DFT results

| Crystal | System | Theory | Remark | In 1s binding energy shift without final-state effects, relative to the In average in the defect-free film [eV] | In 1s binding energy shift without final-state effects, relative to the same atom in the absence of the defect [eV] |
|---|---|---|---|---|---|
| amorphous In-Ga oxide (In:Ga = 2:1) | In atom (bonded to 6 O; 2.46 Å from the defect) at an O vacancy holding two H (charge +2; as one H on metal and a hydroxyl; the missing O was bonded to 1 In and 2 Ga; nearest metals Ga at 2.0 Å, Ga at 2.1 Å, In at 2.4 Å, In at 3.0 Å and Ga at 3.7 Å) | r2SCAN | not checked against measurements; a learned potential made the glass; without the cell's charged background, about 0.2 eV higher per unit of positive charge; with the core hole its sign may differ | -0.10 | 0.41 |